Simulation summary

Calculations on Co(Se) (site 1 of 3) in HfSe3 (P21/m) (site fraction 1/24) with r2SCAN (remark: doubtful: it includes the strain energy of another functional's geometry) yield a substitution energy of 0.96 eV. With SOGGA11, we obtain for In(Si) in wurtz-stannite Cu2FeSiS4 (site fraction 1/4) (remark: doubtful: it includes the strain energy of another functional's geometry) a substitution energy of 0.51 eV. Calculations on C(B) in Fe2Rh6B (Fm-3m) (site fraction 1/4) with PET-OMat-S (machine-learned potential) yield a substitution energy of 0.60 eV. With PBEsol, we obtain for Cd(Hg) (next to 4 Te) in ordered HgSe0.5Te0.5 (R3m) (site fraction 1/16) a substitution energy of -0.45 eV. Calculations on Si substituting for As in In4P2AsSb (I-42m) (1 in 4) with HSE06 (remark: doubtful: it includes the strain energy of another functional's geometry) yield a substitution energy of 1.86 eV. Calculations on Pb substituting for Ge in alpha-PbO2-type GeO2 (Pbcn) (1 in 8) with PET-OMAD-S (machine-learned potential) yield a substitution energy of 3.61 eV. With r2SCAN+rVV10, we obtain for Si(C) (site 1 of 2) in C (R-3m) (site fraction 1/64) (remark: doubtful) a substitution energy of 4.09 eV. With r2SCAN+D3(BJ)-ATM, we obtain for Cd(Al) (site 2 of 2) in Ga2AlAs3 (R3) (site fraction 1/4) a substitution energy of 1.64 eV.